crystal  space group  functional  CIELAB lightness L*  colour parameter a*  b* value  chroma (C*ab)
LaRh3SnB  Cmcm  r²SCAN  75  1  2  3
Nb5S2  No. 15  r²SCAN  80  0.00  1  1
Y5Sn11  Immm  r²SCAN  82  2  1  3
SrMg6Ga4  No. 187  r²SCAN  86  0.00  -3  3
BaMg2PtIn  No. 107  r²SCAN  82  2  6  6
Y3Nb2Al9  No. 71  r²SCAN  77  -1  1  1
Cu2Te3  No. 12  r2SCAN+rVV10  83  0.00  7  7
CuSb2S4  Fd-3m  r²SCAN  70  2  -6  6